We ran r2SCAN on HfTe4 (P4/mcc) and found that its atomic volume is 32 A^3/atom.
When beta′-MoO3 (P21/c) is calculated with r2SCAN+U, the lattice thermal conductivity along the a axis at 300 K from the Boltzmann transport equation with r2SCAN+U is 7.52 W/m-K, the κ_lat,b (300 K, BTE, r²SCAN+U) is 3.47 W/m-K, the κph ∥ c (300 K, BTE, r2SCAN with Hubbard U) is 4.97 W/m-K, the r2SCAN+U Boltzmann-transport lattice thermal conductivity κl along the highest-κ direction at 300 K is 7.52 W/m-K, the MFP above which phonons contribute half of κL at 300 K from the Boltzmann transport equation with r²SCAN+U is 9.1 nm and the average κL at 300 K without isotope scattering (r2SCAN+U, phonon BTE) is 4.73 W/m-K.
We ran r2SCAN on the (21-30) surface of Co2Hf3In3 (P-62m) and found that its surface energy per unit area is 1.7 J m-2.
We ran r2SCAN+rVV10 on AlCl4Cu (P-42c) and found that its E_form is -1.4 eV per atom.
When the (1 1 3) surface of B4Mn3Mo3 (Amm2) is calculated with r2SCAN, the surface energy per unit area is 2.9 J m-2.
We ran G0W0@r2SCAN on Mg3Ru2 (P4_132) and found that its τe at 2 eV (G₀W₀) is 4.4 fs, its inelastic mean free path of electrons at 2 eV from one-shot GW is 1.7 nm, its inelastic mean free path of electrons at 5 eV from one-shot GW is 0.7 nm, its hot-hole lifetime at 2 eV (G0W0) is 5.9 fs and its hole IMFP at 2 eV (G0W0) is 0.9 nm.
We ran r2SCAN on the (321) surface of tetragonal TlInTe2 (I4/mcm) and found that its surface energy per unit area is 0.2 J m-2.
When BaLaSmCuO5 (Cmmm) is calculated with r2SCAN+rVV10, the rigidity modulus is 65 GPa and the elastic modulus is 169 GPa.
We ran r2SCAN+rVV10, Reuss's bound at 300 K on Sb3Sc4Te (Pm-3m) and found that its bulk modulus (Reuss bound) at 300 K calculated with r²SCAN is 69.7 GPa.
We ran HSE06 on Ag2O4SiZn (Pc) and found that its 300 K lattice thermal conductivity (LTC) along a from the Peierls–Boltzmann equation using HSE06 is 1.05 W/m-K, its lattice thermal conductivity along the b axis at 300 K from the Boltzmann transport equation with HSE06 is 0.88 W/m-K, its c-axis κl at T = 300 K obtained by solving the BTE at the HSE06 level is 1.04 W/m-K, its thermal-conductivity-weighted median phonon mean free path at 300 K from HSE06 BTE calculations is 13.4 nm, its isotopically pure mean κL at 300 K (HSE06, BTE) is 0.98 W/m-K and its 4ph share of the total scattering rate of heat-carrying phonons at 300 K (HSE06 phonon BTE) is 31.6 %.
We ran r2SCAN on AgCa2Ga3 (Cm) and found that its net spin moment is 0.0 μ_B/atom.
When Ca2GaSn (Amm2) is calculated with r2SCAN, the calculated density is 3.94 g/cm^3, the decomposition energy ΔEd (compound minus competing phases) is 17 meV/atom, the cohesive energy of the solid is 3.25 eV per atom and the N(EF) is 0.27 per eV per atom.